Computed values

Y3Al4SbSe12 [Pm]
functional: r²SCAN+rVV10
volume per atom: 27.7 Å^3/atom

RhAgS2 [No. 227]
functional: DFT (r2SCAN)
total magnetic moment per atom: 0.00 μ_B/atom